Calculated properties

formula	system	functional	remark	result
m-hafnium oxide	Pd on the Hf site, μ<sub>tot</sub>(q = -2) = 0 μB, μ<sub>tot</sub>(q = -3) = 1 μB	DD-r2SCAN	the host also self-traps holes; such values missed their lab check	emission FWHM at 0 K for hole capture in charge state -3 0.61 eV
β-silicon nitride	Al on the Si site, μ<sub>tot</sub>(q = 0) = 1 μB, μ<sub>tot</sub>(q = -1) = 0 μB	HISS	such values missed their lab check	PL FWHM (0 K, electron capture, initial charge 0) 0.70 eV